the molybdenum adatom defect on an unsupported 2H-MoS$_2$ monolayer with 2% in-plane biaxial tensile strain was studied in rev-vdW-DF2 (remark: the same atoms are lower as another defect; not checked against measurements), where its zero-charge defect formation energy, bcc molybdenum metal reservoir equals 4.46 eV, its neutral defect formation energy (Mo-rich) equals 4.46 eV and its neutral defect formation energy (S-rich) equals 7.10 eV.
the C_Se + V_Se pair on opposite faces of a free-standing 2H-WSe$_2$ monolayer was studied in rev-vdW-DF2 (remark: not checked against measurements), where its formation energy when neutral (from graphite and solid Se) equals 4.48 eV.
Within HSE06 hybrid DFT, the oxygen adatom defect on an unsupported 2H-WS$_2$ monolayer with 2% in-plane biaxial tensile strain (remark: not checked against measurements) is found to have a neutral-state formation energy with gaseous O$_2$ as the reference phase of -0.24 eV.